Calculated properties

[hybrid DFT (HSE06)] MgZrSi2O7 (space group C2), neutral Cu interstitial, 33-atom cell, from the pure elements (remark: doubtful: it includes the strain energy of another functional's geometry): formation energy = 4.17 eV
[DFT (LDA)] Sc4IrNi2Zn (space group R-3m, No. 166), neutral Zn on the Ir site (Zn_Ir), relative to the pure elements, supercell of 32 atoms (remark: doubtful: it includes the strain energy of another functional's geometry): formation energy = 1.58 eV